CrCu₄ in P1̄ was studied in BEEF-vdW (remark: not the ground state), where its net magnetic moment equals 0.00 μB per atom. IrCo₃CuAl₃ in P4mm was studied in HSE, where its net magnetic moment equals 0.58 μB per atom. Within DFT-LDA, Ca₂ScMoO₆ in C2/m (remark: doubtful) is found to have a net magnetic moment of 0.00 μB per atom. TiHf2VO8 in C222 (+2% biaxial strain in the (100) plane, other dimensions held) was studied in HSE, where its net magnetic moment equals 0.08 μB per atom.